With DFT (r2SCAN), we obtain for an O atom (bonded to 3 In and 1 Zn; 2.94 Å from the defect) at an O vacancy (charge +2; the missing O was bonded to 3 In and 1 Zn; nearest metals Zn at 2.2 Å, In at 2.4 Å, In at 2.5 Å, In at 2.6 Å and In at 3.0 Å) in a-InGaZnO (In:Ga:Zn = 5:1:3) (remark: such values missed their lab check; a learned potential made the glass; the sign means little, as η is near 1) a ¹⁷O NMR quadrupolar coupling parameter C_Q of 1.78 MHz and an asymmetry ηQ of the quadrupole coupling tensor of 0.97.

With DFT (r2SCAN), we obtain for Ru substituting for Ni at the (111) twin boundary in MnP-type NiSi (one solute atom per 1.14 nm²) (remark: not checked against measurements) a solute segregation energy to the energetically preferred site from a substitutional site in bulk NiSi (negative if bound) of -0.33 eV.